With transition-state theory on r²SCAN+rVV10, we obtain for the reaction [C8H18O3P]H* + Hf(NMe2)4 → [C8H18O3P]Hf(NMe2)3* + HNMe2 (Hf(NMe2)4 = tetrakis(dimethylamido)hafnium) at a full inhibitor layer of octylphosphonic acid (bound by OctPO3H2 → PC8H18O3* + ½ H2; 5.7 per nm²) on bare Ru(0001) (1.57 nm² cell, gas at 10 Pa) (remark: not checked against measurements; a lower path may exist; an inhibitor lifts off the surface, over an unknown barrier; from a constrained structure, not a true saddle; the final products' energy is unknown; with estimated vibrations) a log10 of the net rate per site in s⁻¹, ignoring competing reactions (150 °C) of -107.3, a log10 of the net rate per site in s⁻¹, ignoring competing reactions (250 °C) of -88.0 and a log10 of the net rate per site in s⁻¹, ignoring competing reactions (350 °C) of -75.0.
Calculations on the reaction HfCl4 → HfCl3* + Cl* at a full inhibitor layer of aniline (bound by aniline + OH* → C6H6N* + H2O; 3.3 per nm²) on hydroxylated hexagonal La2O3(0001) slab with a surface OH concentration of 10.0 nm⁻² (A = 1.20 nm², P = 10 Pa) with transition-state theory on HSE06-D3(BJ)//r²SCAN+rVV10 (remark: not checked against measurements; a surface atom is drawn up, over an unknown barrier; from a constrained structure, not a true saddle; other bonds change too; the product can fall back, so it assumes a further step that takes 1 s; the slab has a lower form; the surface has many forms, and lower ones may exist; the top may be a constrained point on the way into the layer; with estimated vibrations) yield a log10 of the net rate per site in s⁻¹, ignoring competing reactions (150 °C) of -1.1, a log10 of the net rate per site in s⁻¹, ignoring competing reactions (250 °C) of -1.8 and a log10 of the net rate per site in s⁻¹, ignoring competing reactions (350 °C) of -3.6.
With transition-state theory on ωB97M-V//r²SCAN+rVV10, we obtain for the reaction Mo(CO)3(cht·H)* + H2 → MoH(CO)3(cht·H)* + H* (with that H on an atom that held the fragment) on amorphous TiO2 with 4.1 OH/nm² after O-H* + Mo(cht)(CO)3 → O-Mo(CO)3(cht·H)* (A = 1.46 nm², P = 10 Pa) (remark: not checked against measurements; a higher saddle may lie on the way; one patch of a glass that a learned potential made; the product can fall back, so it assumes a further step that takes 1 s; with estimated vibrations) a log10 of the net rate per site in s⁻¹, ignoring competing reactions (150 °C) of -8.9, a log10 of the net rate per site in s⁻¹, ignoring competing reactions (250 °C) of -8.4, a log10 of the net rate per site in s⁻¹, ignoring competing reactions (350 °C) of -8.0 and a log10 of the net rate per site in s⁻¹, ignoring competing reactions (450 °C) of -7.7.
Calculations on the reaction [C5H7O2]* + WCl5 → Cl* + [C5H7O2]WCl4* at a full inhibitor layer of acetylacetone (enol) (bound by Hacac + OH* → C5H7O2* + H2O; 3.6 per nm²), less one molecule per cell, on a-Al2O3 slab with 7.2 surface OH per nm² (A = 1.11 nm², P = 10 Pa) with transition-state theory on HSE06-D3(BJ)//r²SCAN+rVV10 (remark: not checked against measurements; a surface atom is drawn up, over an unknown barrier; from a constrained structure, not a true saddle; includes a rearrangement of the surface; one patch of a glass that a learned potential made; the product can fall back, so it assumes a further step that takes 1 s; the slab has a lower form; with estimated vibrations) yield a log10 of the net rate per site in s⁻¹, ignoring competing reactions (250 °C) of 0.5, a log10 of the net rate per site in s⁻¹, ignoring competing reactions (400 °C) of -2.7 and a log10 of the net rate per site in s⁻¹, ignoring competing reactions (550 °C) of -4.8.
Calculations on the reaction [C4H12NSi]* + Ru(tmm)(CO)3 → [C4H12NSi]Ru(tmm)(CO)2* + CO (Ru(tmm)(CO)3 = tricarbonyl(trimethylenemethane)ruthenium) at a full inhibitor layer of bis(dimethylamino)dimethylsilane (bound by SiMe2(NMe2)2 + H* → SiC4H12N* + C2H7N; 2.0 per nm²), less one molecule per cell, on amorphous MoO3 with 4.1 OH per nm² (a model of molybdenum's native oxide) (1.46 nm² cell, gas at 10 Pa) with transition-state theory on r²SCAN+rVV10 (remark: not checked against measurements; from a constrained structure, not a true saddle; its electronic state is in doubt; one patch of a glass that a learned potential made; with estimated vibrations) yield a log10 of the net rate per site in s⁻¹, ignoring competing reactions (150 °C) of -11.3, a log10 of the net rate per site in s⁻¹, ignoring competing reactions (250 °C) of -9.4 and a log10 of the net rate per site in s⁻¹, ignoring competing reactions (350 °C) of -8.1.
With transition-state theory on HSE06-D3(BJ)//r²SCAN+rVV10, we obtain for the reaction [C7H5O2]* + MoCl5 → Cl* + [C7H5O2]MoCl4 at a full inhibitor layer of benzoic acid (bound by PhCOOH + OH* → C7H5O2* + H2O; 3.4 per nm²), less one molecule per cell, on a-SiO2 slab with 4.1 surface OH per nm² (A = 1.45 nm², P = 10 Pa) (remark: not checked against measurements; one patch of a glass that a learned potential made; the slab has a lower form; with estimated vibrations) a log10 of the net rate per site in s⁻¹, ignoring competing reactions (250 °C) of -10.3, a log10 of the net rate per site in s⁻¹, ignoring competing reactions (400 °C) of -8.3 and a log10 of the net rate per site in s⁻¹, ignoring competing reactions (550 °C) of -7.0.
Calculations on the reaction [C7H8N]* + MoCl5 → Cl* + [C7H8N]MoCl4* at a full inhibitor layer of p-toluidine (bound by toluidine → C7H8N* + ½ H2; 5.6 per nm²), less one molecule per cell, on bare TiN(100) (1.78 nm² cell, gas at 10 Pa) with transition-state theory on optB88-vdW//r²SCAN+rVV10 (remark: not checked against measurements; each molecule is taken to wait as the bound ion; from a constrained structure, not a true saddle; in the adsorbed product the ligand only bridges to the surface; the adsorbed precursor is ionized, so this holds only at about one per cell; the product can fall back, so it assumes a further step that takes 1 s; the top may be a constrained point on the way into the layer; the top of the way in, as none of the reaction's own was located; with estimated vibrations) yield a log10 of the net rate per site in s⁻¹, ignoring competing reactions (250 °C) of -10.8, a log10 of the net rate per site in s⁻¹, ignoring competing reactions (400 °C) of -11.2 and a log10 of the net rate per site in s⁻¹, ignoring competing reactions (550 °C) of -11.8.
Calculations on the reaction MoCp2H2 → C10H11Mo* + H* (by C-H scission; MoCp2H2 = bis(cyclopentadienyl)dihydridomolybdenum) at a full inhibitor layer of acetylacetone (enol) (bound by Hacac → C5H7O2* + ½ H2; 2.7 per nm²) on W (110), bare (A = 1.48 nm², P = 10 Pa) with transition-state theory on optB88-vdW//r²SCAN+rVV10 (remark: not checked against measurements; assumes that the H is carried off; the inhibitors move aside, over an unknown barrier; with estimated vibrations) yield a log10 of the net rate per site in s⁻¹, ignoring competing reactions (150 °C) of -24.9, a log10 of the net rate per site in s⁻¹, ignoring competing reactions (250 °C) of -20.3 and a log10 of the net rate per site in s⁻¹, ignoring competing reactions (350 °C) of -17.2.